| Compound | Symmetry | System | Theory | Remark | Formation energy [eV] |
|---|---|---|---|---|---|
| NbW2Mo2C5 | P3m1 | neutral W on the Nb site (W_Nb), 40-atom host supercell, chemical potentials taken from the elemental phases | PBEsol | - | 0.0 |
| ilmenite-type ZnSnO3 | R-3 | neutral Zn vacancy (V_Zn), 40-atom host supercell, chemical potentials taken from the elemental phases | LDA | doubtful: it includes the strain energy of another functional's geometry | 6.9 |
| Hf3ZrO8 | I-42m | neutral interstitial Li atom (Li_i), 24-atom host supercell, chemical potentials taken from the elemental phases | LDA | doubtful: it includes the strain energy of another functional's geometry | 1.5 |
| GaAlO3 | Cm | neutral O self-interstitial (O_i), 30-atom host supercell, chemical potentials taken from the elemental phases | SevenNet-0 (machine-learned potential) | - | 2.1 |
| Y3SiF5 | P-62m | neutral Y vacancy, 27-atom cell, from the pure elements | PBE | doubtful: it includes the strain energy of another functional's geometry | 2.0 |
| Ti2Pt2GeSi | R3m | neutral Si vacancy (V_Si), 24-atom host supercell, chemical potentials taken from the elemental phases | PBEsol | - | 4.3 |
| MnZn | Pm-3m | neutral Zn on the Mn site (Zn_Mn), supercell size: 32 atoms, chemical potential limit: Mn-rich | SevenNet-0 (machine-learned potential) | - | -0.1 |
| RhPt | R-3m | neutral H interstitial, 32-atom cell, Pt-rich | rSCAN | doubtful: it includes the strain energy of another functional's geometry | 0.5 |
| Mg5ZnO6 | P31m | neutral Mg vacancy (V_Mg) (site 1 of 2), 36-atom host supercell, chemical potentials taken from the elemental phases | MACE-MPA-0+D3(BJ) (machine-learned potential) | - | 7.3 |
| MnTe | Cmc21 | neutral interstitial N atom (N_i), supercell size: 32 atoms, chemical potential limit: Mn-rich | PET-OMat-S (machine-learned potential) | doubtful | 0.4 |
| Sn3Ge4Si3 | P1 | neutral Sn-on-Ge antisite (next to 2 Ge, 1 Si and 1 Sn), 30-atom cell, from the pure elements | r²SCAN+rVV10 | doubtful: it includes the strain energy of another functional's geometry | 0.1 |
| TiTaNb2C4 | P4mm | neutral Ti vacancy (V_Ti), 32-atom host supercell, chemical potentials taken from the elemental phases | PET-OMAD-S (machine-learned potential) | - | 6.2 |
| InAlSb2 | P-4m2 | neutral Sb vacancy (V_Sb), +1% biaxial (001) strain, 32-atom supercell, elemental reference states | PET-OMat-S (machine-learned potential) | - | 2.4 |
| SnGe2SiO8 | Cmmm | neutral O vacancy (V_O) (next to 1 Ge, 1 Si and 1 Sn), 24-atom host supercell, chemical potentials taken from the elemental phases | MACE-MPA-0 (machine-learned potential) | - | 4.6 |
| Mg2SSe | P-4m2 | neutral S self-interstitial (S_i), 32-atom host supercell, chemical potentials taken from the elemental phases | LDA | doubtful: it includes the strain energy of another functional's geometry | 0.6 |
| Zn2SiGeAs4 | I-4 | neutral Zn vacancy (V_Zn) (site 1 of 2), 40-atom host supercell, chemical potentials taken from the elemental phases | PBE | doubtful | 2.0 |
| Co3S4 | I41/amd | neutral interstitial N atom (N_i), supercell size: 28 atoms, chemical potential limit: Co-rich | PET-OMat-S (machine-learned potential) | - | 2.2 |
| W2SSe3 | P3m1 | neutral Se on the W site (Se_W) (next to 3 S and 3 Se), 24-atom host supercell, chemical potentials taken from the elemental phases | r²SCAN+rVV10 | doubtful: it includes the strain energy of another functional's geometry | 5.6 |
| GeSi15 | P3m1 | neutral Si self-interstitial (Si_i), supercell size: 48 atoms, chemical potential limit: Ge-rich | MACE-MPA-0 (machine-learned potential) | - | 2.6 |
| YAP (YAlO3) | - | neutral Al on the Y site (Al_Y), 40-atom host supercell, chemical potentials taken from the elemental phases | PBE | - | 3.5 |
| HfSiC2 | P3m1 | neutral Hf vacancy (site 1 of 3), 36-atom cell, from the pure elements | revPBE | doubtful: it includes the strain energy of another functional's geometry | 6.7 |
| HfGe2 | Cmcm | neutral Ge vacancy (V_Ge) (6-fold site), supercell size: 30 atoms, chemical potential limit: Ge-rich | PBEsol | - | 1.0 |
| CaF2-type CoSi2 | - | neutral Si vacancy (V_Si), supercell size: 24 atoms, chemical potential limit: Co-rich | LDA | - | 2.0 |
| Ga2Al3P3As2 | Cm | neutral Ga vacancy (next to 2 As and 2 P), 30-atom cell, from the pure elements | r2SCAN | doubtful: it includes the strain energy of another functional's geometry | 4.6 |
| rocksalt YAs | Fm-3m | neutral Y self-interstitial (Y_i), supercell size: 32 atoms, chemical potential limit: Y-rich | PET-OMAD-S (machine-learned potential) | - | 4.1 |
| Sn3Ge2Si11 | Cm | neutral Sn-on-Ge antisite (next to 1 Si and 3 Sn), 48-atom cell, from the pure elements | MS2 | doubtful: it includes the strain energy of another functional's geometry | 0.6 |
| Y2Sc3InN6 | Pm | neutral Sc vacancy (site 3 of 3), 36-atom cell, from the pure elements | MACE-MPA-0 (machine-learned potential) | - | 7.6 |
| Na2Sb4O11 | R-3c | neutral Na vacancy, 34-atom cell, from the pure elements | LDA | doubtful: it includes the strain energy of another functional's geometry | 5.6 |
| PdCu7 | Pmmm | neutral Cu vacancy (V_Cu) (site 1 of 4), supercell size: 32 atoms, chemical potential limit: Pd-rich | LDA | - | 1.3 |
| Ta2NbSi6 | C222 | neutral Si on the Ta site (Si_Ta), 36-atom host supercell, chemical potentials taken from the elemental phases | r2SCAN | - | 4.8 |
| Zn6S5Se | Cm | neutral Se on the S site (Se_S) (site 2 of 5), 24-atom host supercell, chemical potentials taken from the elemental phases | PET-MAD-S 1.6 (machine-learned potential) | - | 0.4 |
| ZrSnS3Se | P3m1 | neutral S vacancy (site 2 of 3), 24-atom cell, from the pure elements | rev-vdW-DF2 | - | 1.6 |